cubic AlIr (Pm-3m), suspended (110)-oriented film, 0.64 nm in thickness,, 3 atomic layers, with 7.9 O atoms/nm² adsorbed in an ordered layer on the top face by r²SCAN (remark: this method missed its lab check on elements' work functions) -> mean work function φ (upper and lower surfaces) 5.49 eV
elementary step SiHCH2CHCH2* → SiCH2CHCH2* + H* at the Co/Si-terminated (110) surface of CoSi2 by optB88-vdW//rev-vdW-DF2 (remark: the same calculation in rev-vdW-DF2 missed its lab check; the surface itself rearranges; the saddle has no imaginary mode on a rigid slab) -> activation energy from the adsorbed reactant 0.95 eV
amorphous In-Ga-Zn oxide (In:Ga:Zn = 3:1:1), O atom (bonded to 2 In, 1 Ga and 1 Zn; 2.45 Å from the defect) at interstitial H (charge +1; as a hydroxyl; nearest metals Ga at 2.6 Å, In at 2.6 Å, In at 2.6 Å, In at 3.0 Å and Zn at 3.2 Å) by r²SCAN (remark: such values missed their lab check; a learned potential made the glass) -> ¹⁷O NMR quadrupolar coupling parameter C_Q 3.07 MHz, asymmetry ηQ of the quadrupole coupling tensor 0.66
aqueous half-reaction [SnF4(OH)2]²⁻ + 2 H⁺ + 2 e⁻ ⇌ [SnF4]²⁻ + 2 H2O by PBE0-D3(BJ)/SMD//B3LYP-D4 with 12 explicit outer waters (remark: the method's mean absolute error on like measurements is 0.19 V) -> standard electrode potential relative to the standard hydrogen electrode (SHE) 0.13 V
isolated neutral B–Sc diatomic system, lowest electronic state found, head-on collision, by centre-of-mass energy by scalar-relativistic CCSD(T) (remark: not checked against measurements) -> minimum approach distance at an energy of 1000 eV 0.3045 Å, minimum approach distance at an energy of 3000 eV 0.1794 Å
Br2/NiAl(110), clean surface, coverage 1.08 per nm², reacted: split into 2 × Br (on Al and Ni), 1 Br-Br bond opened by vdW-DF2 (remark: the same calculation in r2SCAN+rVV10 missed its lab check) -> E_ads for reactive adsorption from the gas phase (negative if exothermic) -2.90 eV
FE o-phase HfO2 (Pca2_1) containing clusters of adjacent substitutional La atoms (12.5% of cations) and compensating O vacancies (3.12% of O sites), stress-free, Hf28La4O62 cell, single domain, axis 1 the long one and 3 along the polarization as counted from fluorite by r²SCAN (remark: not checked against measurements; the polar phase is strongly distorted) -> elastic modulus C44 64 GPa, elastic modulus C55 63 GPa, elastic modulus C66 96 GPa
rhombohedral IGZO (ZnInGaO4) (R3m), Fe in an interstitial position, ordered model, charge +3, 5 unpaired electrons, no free-carrier scattering, 1e20 defects/cm³ by r2SCAN + T-matrix and Boltzmann transport (remark: this method missed its lab check on dopants that give free carriers; the defect's scattering is probably a little low; leaves out scattering by the defect's spin or reorientation; the real, disordered material conducts heat much less well) -> 300 K lattice thermal conductivity k⊥c 17.3 W/m·K, phonon thermal conductivity parallel to the c-axis at T = 300 K 14.9 W/m·K